| compound | system | theory | remark | Ru 3d5/2 core-electron binding energy (CEBE) from E$_F$ on a scale anchored to one measured line [eV] | Ru 3d5/2 relative binding energy (substrate line set to zero) [eV] | initial-state component of the Ru 3d5/2 binding energy shift with respect to the substrate line [eV] | final-state (screening) contribution to the Ru 3d5/2 binding energy shift from the substrate line [eV] |
|---|---|---|---|---|---|---|---|
| Ru(0001)-p(2×2)-O (θ = 1/4, hcp sites) | surface Ru atom (bonded to O and 9 Ru, and to Cl of the adsorbate; 1.1 Å below the adsorbate-free surface's top heavy atom; one of 3 alike) beside reacted ClF3 (split into Cl (on Ru) and 3 × F (on Ru)), surface coverage 0.99 nm⁻² | r2SCAN ΔSCF on r2SCAN+rVV10 geometries | its lab check passed, but had no case like this; other products may be lower | 280.22 | 0.22 | 0.27 | -0.05 |